Calculated properties

RuCoPtSi<sub>6</sub> (space group No. 44), +1% biaxial strain in the (100) plane; PBE; largest Ru–ligand distance in the first coordination shell 2.474 Å; strain component in the direction normal to (100) -1.344 %
Ru3NiCuAl3 (space group Amm2), +0.5% biaxial strain in the (001) plane; PBE; largest Ru–ligand distance in the first coordination shell 3.033 Å; strain component in the direction normal to (001) -0.361 %
monostrontium ruthenate (space group No. 62), -1.2% biaxial strain in the (100) plane; r2SCAN; largest Ru–ligand distance in the first coordination shell 1.994 Å; strain component in the direction normal to (100) 1.557 %
WRuIr<sub>2</sub>O<sub>8</sub> (space group No. 47); PBE; largest Ru–ligand distance in the first coordination shell 2.012 Å
Ru2NbVN4 (space group Cm), -1.2% biaxial strain in the (001) plane; PBE; largest Ru–ligand distance in the first coordination shell 2.228 Å; strain component in the direction normal to (001) 1.325 %
Ru2Al9 (space group P21/c), at 1.5 GPa; PBE; largest Ru–ligand distance in the first coordination shell 2.578 Å; relative volume variation -1.484 %
Mo<sub>3</sub>Ru<sub>3</sub>Al<sub>5</sub> (space group No. 8), +1.2% biaxial strain in the (001) plane; PBEsol; largest Ru–ligand distance in the first coordination shell 2.869 Å; strain component in the direction normal to (001) -1.296 %
V<sub>3</sub>RuCo<sub>2</sub>Si<sub>3</sub> (space group No. 44), -2.4% biaxial strain in the (001) plane; PBEsol; largest Ru–ligand distance in the first coordination shell 2.487 Å; strain component in the direction normal to (001) 2.658 %
RuRh (space group No. 12), +1.6% biaxial strain in the (100) plane; PBE; largest Ru–ligand distance in the first coordination shell 2.775 Å; strain component in the direction normal to (100) -0.728 %
RuNiSnSi (space group No. 31), +1.6% biaxial strain in the (100) plane; PBE; largest Ru–ligand distance in the first coordination shell 2.413 Å; strain component in the direction normal to (100) -2.057 %
Ru2GaP (space group P21), -1% uniaxial strain along [001]; PBEsol; largest Ru–ligand distance in the first coordination shell 2.511 Å; mean transverse normal strain 0.362 %
Ru<sub>5</sub>Rh (space group No. 25), +4.5% uniaxial strain along [100]; PBE; largest Ru–ligand distance in the first coordination shell 2.845 Å; mean transverse normal strain -1.028 %
RuNbO<sub>4</sub> (space group No. 65); PBE; largest Ru–ligand distance in the first coordination shell 2.046 Å
RuVO<sub>4</sub> (space group No. 14), -1% biaxial strain in the (001) plane; PBEsol; largest Ru–ligand distance in the first coordination shell 1.994 Å; strain component in the direction normal to (001) 0.939 %
Ru<sub>5</sub>Cu<sub>2</sub>Al<sub>3</sub> (space group No. 10), at 10 GPa; PBEsol; largest Ru–ligand distance in the first coordination shell 2.940 Å; relative volume variation -3.930 %
RuCo<sub>2</sub>NiSi<sub>8</sub> (space group No. 8), +2% uniaxial strain along [001]; PBEsol; largest Ru–ligand distance in the first coordination shell 2.452 Å; mean transverse normal strain -0.699 %
ruthenium diboride (space group No. 59), +2.4% biaxial strain in the (001) plane; r2SCAN; largest Ru–ligand distance in the first coordination shell 2.269 Å; strain component in the direction normal to (001) -0.933 %
Ru<sub>3</sub>Ni (space group No. 47); PBEsol; largest Ru–ligand distance in the first coordination shell 2.670 Å
VRuNb<sub>2</sub>O<sub>8</sub> (space group No. 71), -1% biaxial strain in the (001) plane; PBEsol (remark: doubtful); largest Ru–ligand distance in the first coordination shell 2.015 Å; strain component in the direction normal to (001) 0.449 %